DFT results

Task: estimate the HSE06@PBE result for a (11-20)-oriented trigonal AlGaN2 surface in #156 (film thickness 6.3 Å).
Answer: calculated band gap 3.52 eV

Task: estimate the rev-vdW-DF2 result for an Al_{Ge} center in tetragonal WGeSi in #107 (20% Al-doped) (remark: doubtful: the average over energy may be far from the value at the Fermi level itself, and can even change the other way).
Answer: density of states within about 0.4 eV of the Fermi level 0.229 states/eV per atom